DFT results

At the GGA-PBEsol level, BaSrTiSnO$_6$ (I-4, tetragonal) shows a mean electronic relative permittivity of 5.141, a long-wavelength refractive index (mean over directions) of 2.267 and a birefringence (extraordinary less ordinary index) of 0.007. At the GGA-PBE level, In6Ga2Te7S (Amm2) shows a formation energy of -0.31 eV per atom. According to rSCAN, a germanium dopant on a gallium site ($\mathrm{Ge_{Ga}}$) in GaAs (gallium arsenide) (with 12.5% germanium) has a calculated gap between filled and empty levels of 0.000 eV. At the HSE06@PBE level, the (100) surface plane of wurtzite-derived zinc silicon nitride (film 7.9 angstroms in thickness) shows an electron affinity of 3.11 eV.